orthorhombic CoZnGe in Amm2
functional: rMS-RPBEl
remark: doubtful: it includes the strain energy of another functional's geometry
ΔEf: -0.09 eV per atom

monoclinic Sc6HfZr in Pm, m/n superlattice, m = 1, n = 1
functional: PET-OMAD-S (machine-learned potential)
ΔEf: 0.00 eV per atom

monoclinic La2Ir2AlGa2 in Cm
functional: r2SCAN
ΔEf: -0.81 eV per atom

orthorhombic CrIr in Pmma
functional: RPA@r2SCAN
remark: doubtful: it includes the strain energy of another functional's geometry
ΔEf: -0.28 eV per atom

monoclinic GeSeS in Pc, m/n superlattice, m = 1, n = 1
functional: vdW-DF-cx
remark: doubtful: it includes the strain energy of another functional's geometry
ΔEf: -0.28 eV per atom

tetragonal CoSnPb in P4/mbm, m/n superlattice, m = 1, n = 1
functional: MS-PBEl
remark: doubtful: it includes the strain energy of another functional's geometry
ΔEf: 0.14 eV per atom

monoclinic Sc2Mn2CoAl in C2/m
functional: r2SCAN
remark: doubtful: it includes the strain energy of another functional's geometry
ΔEf: -0.17 eV per atom

monoclinic USbAsO6 in C2/m, m/n superlattice, m = 2, n = 2
functional: r2SCAN+D3(BJ)
ΔEf: -2.20 eV per atom

Mg4RhNiAuAg in P3m1, 3 + 3 superlattice
functional: PBEsol
ΔEf: -0.33 eV per atom

tetragonal HfMn2P2 in I4/mmm
functional: LDA
remark: doubtful: it includes the strain energy of another functional's geometry
ΔEf: -0.92 eV per atom

tetragonal CaLaTe2 in P4/mmm
functional: vdW-DF-cx
remark: doubtful: it includes the strain energy of another functional's geometry
ΔEf: -1.65 eV per atom

Mo4Co2CuNi in Pmm2, 2 + 2 superlattice
functional: r2SCAN+rVV10
ΔEf: 0.15 eV per atom

orthorhombic Y2SnGe in Amm2, m/n superlattice, m = 3, n = 3
functional: HSE06
ΔEf: -0.92 eV per atom

Au4CuIn in Cmmm
functional: PET-OMat-S (machine-learned potential)
ΔEf: -0.07 eV per atom

Pb2SeS in R-3m, 1 + 1 superlattice
functional: PBEsol
ΔEf: -0.55 eV per atom

delafossite silver gallate in R-3m
functional: RPA@r2SCAN
ΔEf: -1.44 eV per atom